Co5AlO8 in R-3m
functional: r2SCAN+U
electron DOS effective mass: 2.2 mₑ
Nc at 300 K: 7.9e+19 cm^-3
CB1–CB2 separation within the CBM spin channel: 0.11 eV
mh*: 7.4 mₑ
density of states effective mass of holes: 17 mₑ
VB effective density of states at 300 K: 1.8e+21 cm^-3

KPb2ScCl8 in P2/m
functional: r2SCAN+rVV10
electron DOS effective mass: 1.5 mₑ
Nc at 300 K: 4.5e+19 cm^-3
energy difference between the first and second conduction bands: 0.21 eV
mh*: 1.7 mₑ
density of states effective mass of holes: 2.0 mₑ
VB effective density of states at 300 K: 7.3e+19 cm^-3

P4N4F8 in P21/c
functional: r2SCAN+rVV10
electron DOS effective mass: 0.60 mₑ
Nc at 300 K: 1.2e+19 cm^-3
energy difference between the first and second conduction bands: 0.59 eV
mh*: 5.4 mₑ
density of states effective mass of holes: 11 mₑ
VB effective density of states at 300 K: 8.9e+20 cm^-3

ZnO in Pm-3n
functional: r2SCAN
electron DOS effective mass: 0.26 mₑ
Nc at 300 K: 3.3e+18 cm^-3
energy difference between the first and second conduction bands: 4.61 eV
mh*: 1.7 mₑ
density of states effective mass of holes: 4.4 mₑ
VB effective density of states at 300 K: 2.3e+20 cm^-3
observed: ZnO (P63mc): hole mass 0.59 m_e (overall value)

Rb2Mg(SeO3)2 in R-3m
functional: r2SCAN
electron DOS effective mass: 8.5 mₑ
Nc at 300 K: 6.3e+20 cm^-3
energy difference between the first and second conduction bands: 0.26 eV
mh*: 5.8 mₑ
density of states effective mass of holes: 15 mₑ
VB effective density of states at 300 K: 1.4e+21 cm^-3

C9H10ClN3O in P-1
functional: r2SCAN+rVV10
electron DOS effective mass: 7.4 mₑ
Nc at 300 K: 5.1e+20 cm^-3
energy difference between the first and second conduction bands: 0.24 eV
mh*: 7.1 mₑ
density of states effective mass of holes: 8.8 mₑ
VB effective density of states at 300 K: 6.5e+20 cm^-3

HfNbO4 in I41md
functional: r2SCAN
electron DOS effective mass: 2.9 mₑ
Nc at 300 K: 1.2e+20 cm^-3
CB1–CB2 separation within the CBM spin channel: 0.11 eV
mh*: 3.1 mₑ
density of states effective mass of holes: 10 mₑ
VB effective density of states at 300 K: 8.1e+20 cm^-3

LiNbO3 in P21/c
functional: r2SCAN
electron DOS effective mass: 9.3 mₑ
Nc at 300 K: 7.1e+20 cm^-3
energy difference between the first and second conduction bands: 0.00 eV
mh*: 5.0 mₑ
density of states effective mass of holes: 7.9 mₑ
VB effective density of states at 300 K: 5.6e+20 cm^-3

CsZnScF6 in Imma
functional: r2SCAN
electron DOS effective mass: 2.9 mₑ
Nc at 300 K: 1.3e+20 cm^-3
energy difference between the first and second conduction bands: 0.00 eV
mh*: 3.3 mₑ
density of states effective mass of holes: 5.5 mₑ
VB effective density of states at 300 K: 3.2e+20 cm^-3

LiIr(SO4)2 in C2/m
functional: r2SCAN
electron DOS effective mass: 4.6 mₑ
Nc at 300 K: 2.5e+20 cm^-3
energy difference between the first and second conduction bands: 0.68 eV
mh*: 3.8 mₑ
density of states effective mass of holes: 14 mₑ
VB effective density of states at 300 K: 1.3e+21 cm^-3

Cu6Br5Cl in P3m1
functional: r2SCAN+rVV10
electron DOS effective mass: 0.30 mₑ
Nc at 300 K: 4.1e+18 cm^-3
energy difference between the first and second conduction bands: 0.60 eV
mh*: 4.3 mₑ
density of states effective mass of holes: 10 mₑ
VB effective density of states at 300 K: 8.1e+20 cm^-3

ZnMnPa2O8 in C2
functional: r2SCAN
electron DOS effective mass: 7.0 mₑ
Nc at 300 K: 4.6e+20 cm^-3
CB1–CB2 separation within the CBM spin channel: 0.09 eV
mh*: 5.0 mₑ
density of states effective mass of holes: 5.1 mₑ
VB effective density of states at 300 K: 2.9e+20 cm^-3

C16H14N4 in P-1
functional: r2SCAN+rVV10
electron DOS effective mass: 9.6 mₑ
Nc at 300 K: 7.4e+20 cm^-3
energy difference between the first and second conduction bands: 0.01 eV
mh*: 7.4 mₑ
density of states effective mass of holes: 12 mₑ
VB effective density of states at 300 K: 1.1e+21 cm^-3

AuSbF6 in P-1
functional: r2SCAN
electron DOS effective mass: 0.86 mₑ
Nc at 300 K: 2e+19 cm^-3
energy difference between the first and second conduction bands: 3.27 eV
mh*: 6.8 mₑ
density of states effective mass of holes: 8.2 mₑ
VB effective density of states at 300 K: 5.9e+20 cm^-3

NdYCrN4 in P21/m
functional: r2SCAN
electron DOS effective mass: 2.9 mₑ
Nc at 300 K: 1.2e+20 cm^-3
energy difference between the first and second conduction bands: 0.33 eV
mh*: 1.6 mₑ
density of states effective mass of holes: 3.0 mₑ
VB effective density of states at 300 K: 1.3e+20 cm^-3

Cu4TiSe4 in I-42m
functional: r2SCAN
electron DOS effective mass: 2.9 mₑ
Nc at 300 K: 1.2e+20 cm^-3
energy difference between the first and second conduction bands: 0.05 eV
mh*: 1.8 mₑ
density of states effective mass of holes: 4.6 mₑ
VB effective density of states at 300 K: 2.5e+20 cm^-3

K3Cu3Ta2S8 in C2/c
functional: r2SCAN+rVV10
electron DOS effective mass: 4.9 mₑ
Nc at 300 K: 2.7e+20 cm^-3
energy difference between the first and second conduction bands: 0.00 eV
mh*: 2.9 mₑ
density of states effective mass of holes: 5.3 mₑ
VB effective density of states at 300 K: 3.1e+20 cm^-3

C25H28N2O12S2 in P1
functional: r2SCAN+rVV10
electron DOS effective mass: 9.9 mₑ
Nc at 300 K: 7.9e+20 cm^-3
energy difference between the first and second conduction bands: 0.12 eV
mh*: 8.9 mₑ
density of states effective mass of holes: 6.7 mₑ
VB effective density of states at 300 K: 4.4e+20 cm^-3

ZnTe in P-3m1
functional: r2SCAN+rVV10
electron DOS effective mass: 0.39 mₑ
Nc at 300 K: 6.1e+18 cm^-3
energy difference between the first and second conduction bands: 1.13 eV
mh*: 0.79 mₑ
density of states effective mass of holes: 1.4 mₑ
VB effective density of states at 300 K: 4e+19 cm^-3
observed: ZnTe (zincblende, F-43m): hole mass 0.68 m_e (300 K)

LiV3O8 in P21/m
functional: r2SCAN
electron DOS effective mass: 5.2 mₑ
Nc at 300 K: 3e+20 cm^-3
energy difference between the first and second conduction bands: 0.02 eV
mh*: 4.7 mₑ
density of states effective mass of holes: 7.7 mₑ
VB effective density of states at 300 K: 5.4e+20 cm^-3

ordered Hf0.25Zr0.75Se2 in R-3m
functional: r2SCAN+rVV10
electron DOS effective mass: 0.90 mₑ
Nc at 300 K: 2.1e+19 cm^-3
energy difference between the first and second conduction bands: 0.02 eV
mh*: 0.39 mₑ
density of states effective mass of holes: 0.97 mₑ
VB effective density of states at 300 K: 2.4e+19 cm^-3

C15H11CrNO3 in P-1
functional: r2SCAN+rVV10
electron DOS effective mass: 9.0 mₑ
Nc at 300 K: 6.8e+20 cm^-3
energy difference between the first and second conduction bands: 0.04 eV
mh*: 23 mₑ
density of states effective mass of holes: 11 mₑ
VB effective density of states at 300 K: 8.9e+20 cm^-3

K2VBr5 in C2
functional: r2SCAN+U+rVV10
electron DOS effective mass: 14 mₑ
Nc at 300 K: 1.4e+21 cm^-3
CB1–CB2 separation within the CBM spin channel: 0.00 eV
mh*: 17 mₑ
density of states effective mass of holes: 11 mₑ
VB effective density of states at 300 K: 8.7e+20 cm^-3

CaFe5O7 in P21/m
functional: r2SCAN+U
electron DOS effective mass: 6.8 mₑ
Nc at 300 K: 4.5e+20 cm^-3
CB1–CB2 separation within the CBM spin channel: 0.20 eV
mh*: 6.7 mₑ
density of states effective mass of holes: 15 mₑ
VB effective density of states at 300 K: 1.5e+21 cm^-3